DFT results

amorphous HfO2 with 6.7 OH per nm², surface O atom (bonded to 2 H and Hf; donating an H bond to Cl, donating an H bond to O; 0.1 Å below the adsorbate-free surface's top heavy atom) beside reacted Si2Cl6 (split into Cl5Si2 (on O) and Cl (with no bond to the surface)), coverage 0.84 per nm² by r²SCAN ΔSCF on r²SCAN+rVV10 geometries (remark: its lab check passed, but had no case like this; one small patch, and a learned potential made the glass; other products may be lower) => O 1s XPS binding energy referred to the vacuum level of the surface before adsorption and calibrated to a single measured peak 537.79 eV, binding energy offset of the oxygen 1s photoemission peak from the substrate's own peak 3.44 eV, ΔBE_initial(O 1s) vs. substrate peak 1.78 eV, screening component of the substrate-referenced oxygen 1s binding-energy shift 1.66 eV
hydroxylated monoclinic ZrO2 (-111) facet with 4.5 μ-OH groups per nm², O atom (in C6H18N3O3Zr; bonded to H and O; accepting an H bond from O, donating an H bond to O) of the adsorbed product of the step O-Zr(NMe2)3* + O3 → O-Zr(NMe2)2(NMeCH2-OOOH)* (earlier: Zr(NMe2)4 binds at O-H and loses NMe2 as HNMe2), coverage 0.75 per nm² by HSE06 ΔSCF on r²SCAN+rVV10 geometries (remark: its lab check passed, but had no case like this; the product may have lower forms; less sure, as electrons probably drifted into a level that the hole pulls down) => O 1s XPS binding energy referred to the vacuum level of the surface before adsorption and calibrated to a single measured peak 538.96 eV, binding energy offset of the oxygen 1s photoemission peak from the substrate's own peak 4.33 eV
amorphous Al2O3 surface with OH at an areal density of 7.2 nm⁻² by PBEsol ΔSCF on r²SCAN+rVV10 geometries (remark: one small patch, and a learned potential made the glass; the surface is metastable, as it has a lower form) => bulk-like O 1s binding energy at about 5 Å depth (vacuum-level reference, calibrated using one measured line) 536.04 eV
(101)-oriented α-cristobalite SiO2 with a single-silanol surface concentration of 4.9 × 10¹⁴ cm⁻², surface O atom (bonded to Si, and to Zr of the adsorbate; 0.4 Å below the adsorbate-free surface's top heavy atom) beside the adsorbed product of the step O-Zr(NMe2)3* + H2O → O-Zr(NMe2)2(OH)* + HNMe2 (earlier: Zr(NMe2)4 binds at O-H and loses NMe2 as HNMe2), coverage 0.61 per nm² by PBEsol ΔSCF on r²SCAN+rVV10 geometries (remark: its lab check passed, but had no case like this; the product may have lower forms) => O 1s XPS binding energy referred to the vacuum level of the surface before adsorption and calibrated to a single measured peak 536.86 eV, binding energy offset of the oxygen 1s photoemission peak from the substrate's own peak -1.08 eV